First-principles data

## low-density non-crystalline InGaZnO<sub>4</sub> (mass density 5.53 g/cm³), defect-free
r²SCAN with semicore states results
remark: such values missed their lab check; a learned potential made the glass
average absolute oxygen-17 quadrupole coupling constant C_Q (mean of 8 quenched samples): 3.87 MHz
minimum over 8 quenched structures of the average absolute quadrupolar coupling C_Q for ¹⁷O: 3.72 MHz
largest site-averaged ¹⁷O C_Q magnitude among 8 quenched models: 4.01 MHz
scatter (1σ) of the mean size of the quadrupole coupling C_Q of ¹⁷O (over 8 quenched samples): 0.13 MHz
mean size of the quadrupole coupling C_Q of ⁶⁷Zn (mean over 8 quenched samples): 24.5 MHz
mean size of the quadrupole coupling C_Q of ⁶⁷Zn (lowest of 8 quenched samples): 22.1 MHz